Ag5 Ga2 in C2/c, (312̄) facet
functional: DFT-r2SCAN
work function: 4.4 eV

Au1 Bi2 Ni1 in P3̄m1, (112̄0) facet, no spin
functional: r2SCAN+rVV10
work function: 4.4 eV

Al5 Cu4 Zn1 in P3̄m1, (101̄0) facet
functional: DFT-r2SCAN
work function: 4.6 eV

cubic perovskite BaNbO3 in Pm-3m, (110) surface
functional: DFT-r2SCAN
work function: 3.0 eV